compound	symmetry	case	theory	minimum interatomic distance r_min for Ga-Ga pairs [Å]	shortest Ga–Si distance [Å]	shortest Ga–Ni distance [Å]	minimum interatomic distance r_min for Si-Si pairs [Å]	shortest Si–Ni distance [Å]	minimum interatomic distance r_min for Ni-Ni pairs [Å]
orthorhombic Ni1 Si1	Pnma, no. 62	randomly distributed Ga_Si substitutional defects, defect-to-lattice-site ratio 3.1:100, corresponding to 6% of the silicon positions	DFT (PBEsol)	2.71	2.65	2.32	2.60	2.23	2.57